Calculated properties

## thermally driven ALD of Al3Sc by alternating exposure of the mixed aluminum/scandium-terminated Al3Sc(111) surface to ScBr3 and then Al(CH3CH(CH2)CH3)3, doses: 10 Pa for 2 s then 100 Pa for 10 s, with 5 s purges
a mean-field microkinetic model on RPBE//rev-vdW-DF2 (worse than guessing on published processes) results
remark: this model missed its lab check; no growth of Al3Sc; that may be false, as this functional puts deposition too far uphill; not yet steady
net areal density of Al atoms added per cycle at 300 °C: -0.0054 atoms/nm²
net areal density of Sc atoms added per cycle at 300 °C: 0.00 atoms/nm²

## RhAl-on-RhAl(110) atomic layer deposition (thermal, RhF6 → AlH3(N(CH3)3), Al/Rh-terminated substrate), doses: 10 Pa for 2 s then 100 Pa for 10 s, with 5 s purges
a mean-field microkinetic model on RPBE//rev-vdW-DF2 (worse than guessing on published processes) results
remark: this model missed its lab check; some by-products' volatility is assumed; saturation is unsure, as dense layers rebuild the surface; the cycles deposit an excess of the co-reactant's metal, off the film's composition; the amount may depend on the film's assumed reach; the co-reactant alone keeps depositing its own metal
net areal density of Al atoms added per cycle at 300 °C: 1.4e+06 atoms/nm²
net areal density of Rh atoms added per cycle at 300 °C: 12 atoms/nm²
net areal density of Al atoms added per cycle at 400 °C: 1.1e+07 atoms/nm²
net areal density of Rh atoms added per cycle at 400 °C: 12 atoms/nm²

## thermal atomic layer deposition of CoAl from sequential pulses of cyclopentadienylcobalt dicarbonyl and AlH(CH3)2 on the Al/Co-terminated CoAl(110) surface, doses: 10 Pa for 2 s then 100 Pa for 10 s, with 5 s purges
a mean-field microkinetic model on r2SCAN+rVV10//rev-vdW-DF2 (worse than guessing on published processes) results
remark: this model missed its lab check; the model has no sink for the precursor's carbon, so any that stays limits growth; the slab's lower magnetic state isn't used; no growth of CoAl, with solid C favoured; that may be false, as this functional puts deposition too far uphill; not yet steady
net areal density of Al atoms added per cycle at 200 °C: 0.26 atoms/nm²
net areal density of Co atoms added per cycle at 200 °C: 0.00 atoms/nm²
net areal density of Al atoms added per cycle at 400 °C: 0.055 atoms/nm²
net areal density of Co atoms added per cycle at 400 °C: 0.00 atoms/nm²

## thermal ALD of TiAl on Al-terminated γ-TiAl(110) from TiBr4, then AlH(CH3)2, doses: 10 Pa for 2 s then 100 Pa for 10 s, with 5 s purges
a mean-field microkinetic model on r2SCAN+rVV10//rev-vdW-DF2 (worse than guessing on published processes) results
remark: this model missed its lab check; some by-products' volatility is assumed; saturation is unsure, as dense layers rebuild the surface; the slab's lower magnetic state isn't used; etching, with solid TiC favoured; that may be false, as this functional puts deposition too far uphill; the amount may depend on the film's assumed reach; the co-reactant alone keeps depositing its own metal; not yet steady; etching may be this functional's error
net areal density of Al atoms added per cycle at 300 °C: -1.4 atoms/nm²
net areal density of Ti atoms added per cycle at 300 °C: -1.4 atoms/nm²